Simulation summary

1. MgZnO2 (Pmc2₁) with 6.25% Ce substitution for Zn (1.3×10²¹ cm⁻³), chemically ordered alloy, periodic neutral impurities, r2SCAN lattice of the undoped host, spin-orbit coupling neglected: HSE06 on r2SCAN geometries (remark: not checked against measurements) mean energy of the minority-spin Ce f level in the conduction band (above the valence band edge) 7.26 eV, bottom of the minority-spin Ce f level in the conduction band (above the valence band edge) 7.06 eV, top of the minority-spin Ce f level in the conduction band (above the valence band edge) 7.40 eV, filling of the minority-spin Ce f level in the conduction band 0.0 %, share on Ce of the minority-spin Ce f level in the conduction band 56 %